Calculated properties

Task: estimate the ωB97M-V/SMD//B3LYP-D4 with no outer waters result for aqueous [Sn(SO4)2]²⁻ (distorted pyramidal, with the ion at the apex, singlet, ligand bound by 4 sulfuryl O; ligand, in any protonation state: sulfate).
Answer: lowest Wiberg bond order from Sn to the ligand's sulfuryl O 0.27 and highest Wiberg bond order from Sn to the ligand's sulfuryl O 0.41